Q: What does PBEsol on r²SCAN geometries give for the recoil ejection of HfF from the surface of reconstructed clean monoclinic HfO₂(001) in which each replaced O then gave way to 2 F, at 5.7 per nm² (HfF kicked collectively along the outward normal, 3 Hf–O + 3 Hf–F bonds to the surface, Hf depth 1.69 Å below the top atom, cell area 1.06 nm², 0 K) (remark: not checked against measurements)?
A: The frozen-atom removal energy (to take neutral HfF far away with every atom frozen) is 20.30 eV.

Q: What does HSE06 on r²SCAN geometries give for an O atom (bonded to 4 In; to 2 In and 1 Ga without the defect; 2.53 Å from the defect) at interstitial H (charge -1; as H on metal; nearest metals Ga at 1.8 Å, In at 1.9 Å, In at 3.0 Å, In at 3.6 Å and In at 3.7 Å) in amorphous In-Ga mixed oxide with a molar In-to-Ga ratio of 1:1 (remark: such values missed their lab check; a learned potential made the glass; usually not the lowest form at this charge; includes a lasting rearrangement of the glass; the sign means little, as η is near 1)?
A: The quadrupole coupling C_Q of ¹⁷O is -1.27 MHz.